First-principles data

formula; system; theory; remark; 0 K dissociation energy [eV]
gas-phase dissociation TiCpMe3⁻ → TiMe3⁻ + Cp; -; ωB97M-V//ωB97X-D3(BJ); "not checked against measurements; a ground state's spin is unsure"; 3.92
the gas-phase dissociation PGMEA⁺ (rearranged) → CH3OCH2CHCH3 + OAc⁺ (rearranged); parent molecule: 1-methoxy-2-propyl acetate; ωB97M-V//ωB97X-D3(BJ); not checked against measurements; 3.18
Cl⁺ elimination from HfH2Cl⁺ in vacuum to yield HfH2; -; ωB97M-V//ωB97X-D3(BJ); "not checked against measurements; spin-contaminated"; 10.98
gas-phase dissociation Si(GeH3)(OMe)3⁻ → Si(GeH3)(OMe)2 + OCH3⁻; -; ωB97M-V//ωB97X-D3(BJ); "not checked against measurements; the ion is at best metastable"; 3.01
Cl⁺ elimination from HfCl3(OH)⁺ in vacuum to yield HfCl2(OH); -; ωB97M-V//ωB97X-D3(BJ); not checked against measurements; 7.21
fragmentation of gaseous SiCl2(OH)⁺ to SiCl(OH)⁺ and a neutral Cl atom; -; ωB97M-V//ωB97X-D3(BJ); not checked against measurements; 4.61
gas-phase dissociation Mo(EtCp)(NO)⁻ → Mo(NO) + EtCp⁻; -; ωB97M-V//ωB97X-D3(BJ); "not checked against measurements; spin-contaminated"; 3.27
gas-phase dissociation (SiMe2OMe)2O⁺ (rearranged) → CH3OSi(CH3)2OSi(CH3)2OCH2 + H⁺; parent molecule: 1,3-dimethoxytetramethyldisiloxane; ωB97M-V//ωB97X-D3(BJ); not checked against measurements; 8.97
anion dissociation (AlH(SiH3)⁻ → Al(SiH3)⁻ + H, gas phase); -; ωB97M-V//ωB97X-D3(BJ); not checked against measurements; 3.04
gas-phase fragmentation [Cr(PF3)]⁻ → [PF3]⁻ + Cr; -; ωB97M-V//ωB97X-D3(BJ); not checked against measurements; 1.16
gas-phase dissociation Ti(SiH3)(OMe)3⁻ → Ti(OMe)3 + SiH3⁻; -; ωB97M-V//ωB97X-D3(BJ); not checked against measurements; 1.54
gas-phase dissociation MeCHO⁺ → CH2CHO⁺ (rearranged) + H; parent molecule: acetaldehyde; ωB97M-V//ωB97X-D3(BJ); not checked against measurements; 3.00
F⁺ elimination from CHF2CF2CH2F⁺ in vacuum to yield CHF2CF2CH2; parent molecule: 1,1,2,2,3-pentafluoropropane; ωB97M-V//ωB97X-D3(BJ); not checked against measurements; 10.92
the gas-phase dissociation Zn(CH2tBu)Cl⁻ → ZnCl + CH2tBu⁻; -; ωB97M-V//ωB97X-D3(BJ); not checked against measurements; 3.25
gas-phase dissociation ZnH(NEtMe)⁻ → Zn(NEtMe)⁻ + H; -; ωB97M-V//ωB97X-D3(BJ); "not checked against measurements; the ion is at best metastable"; 1.84
gas-phase cleavage of GaBr3(C2H4)⁺ into GaBr3 and C2H4 with charge retention on C2H4; -; ωB97M-V//ωB97X-D3(BJ); not checked against measurements; 1.03